Simulation summary

1. SnCuSc (space group F-43m): HSE06 calculated band gap 0.00 eV